{"formula": "SrPd3Cu2", "sg": "P6/mmm", "xc": "r²SCAN", "atomic volume [Å³/atom]": 17.5}
{"formula": "SnHfO4", "sg": "Cc", "xc": "LDA", "remark": "doubtful", "harmonic mean of the directional hole effective masses [m₀]": 4.353}
{"formula": "Si3Ge5O16", "sg": "P1", "case": "at 3 GPa", "xc": "PBEsol+D3", "average electron effective mass [m₀]": 0.45}
{"formula": "CS2 (carbon disulfide)", "sg": "P4_2/mnm", "case": "at 1.5 GPa", "xc": "rVV10", "theoretical electronic band gap [eV]": 2.18}
{"formula": "Y3ScIn4", "sg": "Im-3m", "case": "on the lattice of Y3ScAl4", "xc": "HSE06", "near-Fermi-level density of states (DOS, window half-width ≈ 0.2 eV) [states/eV per atom]": 0.269}
{"formula": "MnS2", "sg": "R-3m", "case": "on the lattice of TiS2", "xc": "rVV10", "largest atomic spin magnetic moment [μB]": 2.927, "experiment": "unstrained MnS2 (pyrite, Pa-3): ordered moment = 5 μB (for Mn)"}
{"formula": "CsCl-type plutonium monoselenide", "xc": "LDA", "E_form [eV per atom]": -1.33}
{"formula": "NpIr2Si2", "sg": "P4/nmm", "case": "+2.25% uniaxial strain along [001]", "xc": "WC", "remark": "not the ground state", "theoretical electronic band gap [eV]": 0.00}
{"formula": "2H-cesium nickel fluoride", "case": "spins alternating (0001) planes", "xc": "MGGAC", "theoretical electronic band gap [eV]": 4.17}
{"formula": "Zr2CoNi", "sg": "Amm2", "case": "-3% uniaxial strain along [001]", "xc": "EAM (force field)", "remark": "doubtful: it relaxed to a cell whose proportions differ from the given one's by over 8%", "atomic volume [Å³/atom]": 15.8}
{"formula": "CrFe3", "sg": "Pm-3n", "xc": "MS-B86bl", "remark": "doubtful", "atomic volume [Å³/atom]": 11.8}
{"formula": "Zn3STe2", "sg": "P3m1", "case": "+0.5% uniaxial strain along [1-100]", "xc": "PBEsol+D3", "theoretical electronic band gap [eV]": 0.40}
{"formula": "Na2O (sodium oxide)", "sg": "P-3m1", "xc": "RPA@r²SCAN", "E_form [eV per atom]": -1.27, "experiment": "Na2O (Fm-3m): formation enthalpy = -414.22 kJ/mol (298.15 K)"}
{"formula": "LaPt2As", "sg": "I-42d", "xc": "r²SCAN", "E_form [eV per atom]": -0.92}
{"formula": "Zr3Bi2Sn", "sg": "Cmcm", "xc": "HSE06", "near-Fermi-level density of states (DOS, window half-width ≈ 0.4 eV) [states/eV per atom]": 0.595}
{"formula": "Mg2CdZnTe4", "sg": "I-42m", "xc": "SCAN+rVV10", "remark": "doubtful: it includes the strain energy of another functional's geometry", "E_form [eV per atom]": -0.69}